Pu2C3-type La2C3, neutral vacant La site (VLa), in the lanthanum-rich limit, using a cell of 40 atoms | PET-OMat-S (machine-learned potential) | formation energy: 2.17 eV
GeSiO4 [C2], N dopant on an O site (NO) (site 2 of 5), dopant: N, 6.25% | PBE+D3 | total spin moment ms of the cell: 1 μB | maximum local spin moment: 0.686 μB
CaCo2As2, (101)-cut slab, thickness ≈ 7 Å, indices referred to the ordered cell, Sb substituted for the outermost As | DFT (PBEsol) | density of states within about 0.2 eV of the Fermi energy: 0.783 states/eV per atom
(110) ZrAlC2 surface [P4/mmm], 6.8 Å slab | DFT (LDA) | density of states within about 0.2 eV of the Fermi energy: 0.550 states/eV per atom